Task: estimate the transition-state theory on r2SCAN+rVV10 (no better than guessing on published processes) result for the initial uptake of MoCl5 with no inhibitor on Mo(110) (clean) vs. a-HfO<sub>2</sub> (6.7 OH nm⁻²) (under 10 Pa of precursor) (remark: this method missed its lab check on sticking probabilities; first steps on ideal surfaces, not a film's selectivity; one patch of a glass that a learned potential made; this approach missed its lab check on selectivity; uptake on HfO2 may be too high; uptake on Mo(110) may be too high).
Answer: log10 of the uptake rate on Mo(110) over that on HfO2 (250 °C) 0.0, log10 of the uptake rate on Mo(110) over that on HfO2 (400 °C) 0.0 and log10 of the uptake rate on Mo(110) over that on HfO2 (550 °C) 0.0